DFT results

According to PBE, the (11-20) surface plane of rhombohedral GeSi3 [R3m, rhombohedral] (H-capped slab of thickness 15.5 Å) has an electron affinity χ of 3.69 eV.
At the RPBE level, the (11-20) surface plane of rhombohedral Cu4Al3 [R-3m, rhombohedral] (d_slab = 6.7 Å) (remark: doubtful: it includes the strain energy of another functional's geometry) shows an E_surf of 1.21 J m-2.
At the PBE level, neutral antisite S on the Se sublattice in tetragonal LuNaSSe [I4_1md, tetragonal] (relative to the pure elements, supercell of 32 atoms) shows a formation enthalpy of -0.36 eV.
According to rev-vdW-DF2, a 2D form of rhombohedral PtNiS2 [R3m, rhombohedral] (layer number N = 1) has a DOS within ~0.2 eV of EF of 0.609 states/eV per atom.
According to PBE+D3(BJ), a 2D form of monoclinic Mo2SeTe3 [Pm, monoclinic] (layer number N = 1) has a cleaving energy of 0.57 J m-2.
At the WC level, the (001) surface plane of MoAlB MAB phase (d_slab = 6.2 Å) (remark: doubtful: it includes the strain energy of another functional's geometry) shows an E_surf of 3.10 J m-2.
According to PBE+D3, an I-for-Se substitution in rock-salt MgSe (1 in every 27 substituted) has a calculated largest energy gap near the Fermi level of 1.825 eV and a calculated occupied-unoccupied gap of 0.000 eV. As measured, undoped MgSe (zinc blende, F-43m) has a band gap of 4.05 eV (300 K).
According to PBE, the (110) surface plane of rock-salt CaO (d_slab = 6.8 Å) has an average distance from each atom to its closest neighbor of 2.242 Å, a slab thickness between the outermost nuclei of 4.890 Å and a smallest interatomic separation of 2.240 Å.